1. rhombohedral Sb₂SeCl [R3̄m, #166], temperature: 300: DFT (r2SCAN) Seebeck coefficient at zero doping and T = 300 K supported by both carrier scattering models -61 μV K⁻¹
2. trigonal KLiCd₂Bi₂ [P3̄m1, #164], temperature: 300: DFT (r2SCAN) Seebeck coefficient at zero doping and T = 300 K supported by both carrier scattering models -48 μV K⁻¹